Calculated properties

Zn2Cd4SeTe5 (P3m1), +3% biaxial strain in the (0001) plane, other dimensions held | Stillinger-Weber (force field) | E_strain: 19.63 meV atom⁻¹ | average in-plane stress (tensile positive): 3.213 GPa